{"compound": "C₁₄H₄S₁₂", "space_group": "P2₁, monoclinic", "method": "rVV10", "harmonic average of the effective mass of holes over crystal directions [m_0]": 1.109}
{"compound": "C₁₀H₁₅N₃O₈", "space_group": "P1, triclinic", "method": "r2SCAN+D3(BJ)", "remark": "doubtful", "harmonic average of the effective mass of holes over crystal directions [m_0]": 3.338}
{"compound": "BeSe", "space_group": "P-3m1", "method": "LMBJ", "harmonic average of the effective mass of holes over crystal directions [m_0]": 0.552}
{"compound": "dimorphite (As4S3)", "space_group": "Pnma", "system": "at 1 GPa", "method": "rev-vdW-DF2", "harmonic average of the effective mass of holes over crystal directions [m_0]": 0.570}
{"compound": "K₂CdTiO₄", "space_group": "I4̄, tetragonal", "system": "strained +2.25% in shear between [001] and [110]", "method": "r2SCAN+D3(BJ)-ATM", "remark": "doubtful", "harmonic average of the effective mass of holes over crystal directions [m_0]": 5.290}
{"compound": "K₇NaO₄", "space_group": "Imm2, orthorhombic", "method": "DFT-LDA", "remark": "doubtful", "harmonic average of the effective mass of holes over crystal directions [m_0]": 4.499}
{"compound": "Cu₂GaAlO₄", "space_group": "P3̄m1, trigonal", "system": "biaxially strained by +1.6% in the (0001) plane", "method": "DFT-LDA", "remark": "doubtful", "harmonic average of the effective mass of holes over crystal directions [m_0]": 1.236}
{"compound": "chalcostibite CuSbS₂", "system": "under uniaxial strain of -2.4% in the [010] direction", "method": "DFT (PBEsol)", "harmonic average of the effective mass of holes over crystal directions [m_0]": 0.838, "E_strain [meV atom⁻¹]": 3.238, "σ_uniaxial (tensile > 0) [GPa]": -2.105}
{"compound": "MoS₃", "space_group": "P6₃, hexagonal", "method": "rSCAN", "harmonic average of the effective mass of holes over crystal directions [m_0]": 2.938}
{"compound": "CO₂", "space_group": "Pbcn, orthorhombic", "method": "r2SCAN+rVV10", "remark": "doubtful", "harmonic average of the effective mass of holes over crystal directions [m_0]": 3.565}
{"compound": "C7H7BrO4", "space_group": "P-1", "method": "r2SCAN+D3(BJ)", "remark": "doubtful", "harmonic average of the effective mass of holes over crystal directions [m_0]": 4.253}
{"compound": "spinel ZnGa₂O₄", "system": "biaxially strained by +1.5% in the (001) plane", "method": "TASK", "remark": "doubtful", "harmonic average of the effective mass of holes over crystal directions [m_0]": 1.602}
{"compound": "HfGe₂Si₃N₈", "space_group": "Cc, monoclinic", "method": "GAM", "remark": "doubtful", "harmonic average of the effective mass of holes over crystal directions [m_0]": 1.904}
{"compound": "Mg₄CdZnS₆", "space_group": "P2/m, monoclinic", "method": "optB88-vdW", "harmonic average of the effective mass of holes over crystal directions [m_0]": 0.835}
{"compound": "CsZnP", "space_group": "P6̄m2, hexagonal", "method": "optB88-vdW", "harmonic average of the effective mass of holes over crystal directions [m_0]": 0.235, "G_VRH [GPa]": 26.43, "modulus of elasticity (Hill average) [GPa]": 65.27, "single-crystal elastic constant C11 [GPa]": 94.47, "single-crystal elastic constant C12 [GPa]": 29.67}
{"compound": "RaAg₂SiS₄", "space_group": "I222, orthorhombic", "system": "strained +1.2% in shear between [010] and [001]", "method": "DFT (PBEsol)", "harmonic average of the effective mass of holes over crystal directions [m_0]": 0.417, "E_strain [meV atom⁻¹]": 0.130, "shearing stress (τ) [GPa]": 0.138}
{"compound": "C₄H₈CuN₂O₄", "space_group": "P2₁/c, monoclinic", "system": "at 2 gigapascals", "method": "r2SCAN+D3(BJ)", "remark": "doubtful", "harmonic average of the effective mass of holes over crystal directions [m_0]": 3.643}
{"compound": "HfSn₄Se₁₀", "space_group": "P3̄m1, trigonal", "system": "biaxially strained by +1% in the (0001) plane", "method": "DFT-LDA", "harmonic average of the effective mass of holes over crystal directions [m_0]": 0.626}
{"compound": "In₂O₃", "space_group": "Pbcn, orthorhombic", "system": "strained +2.4% in shear between [001] and [010]", "method": "TPSS", "remark": "doubtful", "harmonic average of the effective mass of holes over crystal directions [m_0]": 2.348}
{"compound": "C₂₂H₁₀Cl₄N₂", "space_group": "P1̄, triclinic", "system": "at 1.5 gigapascals", "method": "rVV10", "remark": "doubtful", "harmonic average of the effective mass of holes over crystal directions [m_0]": 1.804}
{"compound": "Ca2BiSbO6", "space_group": "R-3", "method": "DFT (PBEsol)", "remark": "doubtful", "harmonic average of the effective mass of holes over crystal directions [m_0]": 1.985}
{"compound": "CsAu", "space_group": "Pm3̄m, cubic", "method": "rev-vdW-DF2", "harmonic average of the effective mass of holes over crystal directions [m_0]": 0.182}
{"compound": "Sc6AsN5", "space_group": "P31m", "method": "DFT (PBEsol)", "remark": "doubtful", "harmonic average of the effective mass of holes over crystal directions [m_0]": 0.766}
{"compound": "CdSiP₂", "space_group": "I4̄2d, tetragonal", "method": "vdW-DF-cx", "harmonic average of the effective mass of holes over crystal directions [m_0]": 0.272, "experiment": "hole mass 0.7 m_e (chalcopyrite)"}